First-principles data

CuAu-ordered InCuS2 (P-4m2)
functional: WC
elastic-constant Debye temperature TD: 282.4 K
experiment: InCuS2 (chalcopyrite, I-42d): Debye temperature 264 K

AlAuPd2 (P4/mmm)
functional: LDA
elastic-constant Debye temperature TD: 290.6 K

Al2GeS (I-42d)
functional: PBEsol
elastic-constant Debye temperature TD: 391.2 K

Mo2Ti (Cmcm)
functional: PBEsol
elastic-constant Debye temperature TD: 391.7 K

Be2CdRbCsO4 (Cm)
functional: PBEsol
elastic-constant Debye temperature TD: 250.6 K

AlLi2BSe4 (I-4)
functional: PBEsol
elastic-constant Debye temperature TD: 286.6 K

Pb2Rb2STe2 (C2/m)
functional: MACE-MPA-0 (machine-learned potential)
elastic-constant Debye temperature TD: 83.52 K

Al3In4P6As (Cm)
functional: PET-MAD-S 1.6 (machine-learned potential)
elastic-constant Debye temperature TD: 345.0 K

Li4RaSb2 (R-3m)
functional: HSEsol
elastic-constant Debye temperature TD: 255.4 K

Al2InAs2Sb (Pm)
functional: MACE-MPA-0 (machine-learned potential)
elastic-constant Debye temperature TD: 258.2 K

In2Ca3As4 (C2/m)
functional: PBEsol
elastic-constant Debye temperature TD: 246.3 K

AlAgMgTe3 (Cm)
functional: PBEsol
elastic-constant Debye temperature TD: 180.9 K

SnSr4Se5 (R-3m)
functional: PBEsol
elastic-constant Debye temperature TD: 258.3 K

YScZr (P3m1)
functional: PBEsol
elastic-constant Debye temperature TD: 274.6 K

Zn2BaSi (R-3m)
functional: HSE06
elastic-constant Debye temperature TD: 219.7 K

Mo5Nb (Cmmm)
functional: HSE06
elastic-constant Debye temperature TD: 472.7 K

Sc4AsSb2Bi (P2/m)
functional: HSE06
elastic-constant Debye temperature TD: 306.4 K

Li6NI3 (P-3m1)
functional: PBEsol
elastic-constant Debye temperature TD: 267.8 K

MoTi2Si6 (C222)
functional: PBEsol
elastic-constant Debye temperature TD: 745.8 K

Na2MoO2Te2 (C2/c)
functional: HSE06
elastic-constant Debye temperature TD: 132.0 K

La3P2Se (Immm)
functional: PBEsol
elastic-constant Debye temperature TD: 309.7 K

CrSn2 (I4/mmm)
functional: optB88-vdW
elastic-constant Debye temperature TD: 318.3 K

Na5H4Cl (Immm)
functional: SOGGA
elastic-constant Debye temperature TD: 427.4 K

BiBa2I (R-3m)
functional: PBEsol
elastic-constant Debye temperature TD: 136.3 K

PbAg2Te3 (Imm2)
functional: PBEsol
elastic-constant Debye temperature TD: 127.0 K

B5PAs2Sb2 (Imm2)
functional: PET-OMat-S (machine-learned potential)
elastic-constant Debye temperature TD: 581.2 K

AuAgNa2F8 (Fmmm)
functional: PET-MAD-S 1.6 (machine-learned potential)
elastic-constant Debye temperature TD: 284.1 K

WPtAl2 (P4/mmm)
functional: PBEsol
elastic-constant Debye temperature TD: 360.9 K

W5Ta (Cmmm)
functional: LDA
elastic-constant Debye temperature TD: 364.4 K

AgLuOS (Cmme)
functional: PBEsol
elastic-constant Debye temperature TD: 260.7 K

ZnCdMgS3 (P63mc)
functional: PBEsol
elastic-constant Debye temperature TD: 281.9 K

PbBePAs (I212121)
functional: PBEsol
elastic-constant Debye temperature TD: 295.3 K